Simulation summary

According to r2SCAN+rVV10, a 5-layer stack of WSe2 in AbA BcB CaC AbA CaC stacking (registry given bottom first, anions in caps) (remark: not checked against measurements) has a valence band maximum relative to the vacuum above (at Γ) of -5.059 eV, a share of the valence band maximum on layer 1 from the bottom of 1 %, a share of the valence band maximum on layer 2 from the bottom of 12 %, a share of the valence band maximum on layer 3 from the bottom of 35 %, a share of the valence band maximum on layer 4 from the bottom of 42 % and a share of the valence band maximum on layer 5 from the bottom of 10 %.
At the rev-vdW-DF2 with spin-orbit coupling level, a 3-layer stack of H-MoTe2 in AbA BcB CaC stacking (sites lettered from the bottom, anions in capitals) (remark: not checked against measurements) shows a valence band maximum relative to the vacuum above (at K) of -4.956 eV, a share of the valence band maximum on layer 1 from the bottom of 0.00 %, a share of the valence band maximum on layer 2 from the bottom of 2 %, a share of the valence band maximum on layer 3 from the bottom of 98 %, a conduction band minimum relative to the vacuum above (at 0.60 of the way from Γ to K) of -4.157 eV and a share of the conduction band minimum on layer 1 from the bottom of 41 %.